Calculated properties

## thermal ALD of iridium from (ethylcyclopentadienyl)(1,3-cyclohexadiene)iridium(I) and O2 on Ir(211), doses: 10 Pa for 2 s then 100 Pa for 10 s, with 5 s purges, chd: 1,3-cyclohexadiene
a mean-field microkinetic model on RPBE//rev-vdW-DF2 (worse than guessing on published processes) results
remark: this model missed its lab check; every site acts as a step edge in the model; the precursor already loosens a ligand as it lands; the model has no sink for the precursor's carbon, so any that stays limits growth; crowding rests on a rough rule; unlimited, CVD-like growth from an endless supply of gas
net growth per cycle of iridium at a deposition temperature of 200 °C: 7.4 atoms/nm²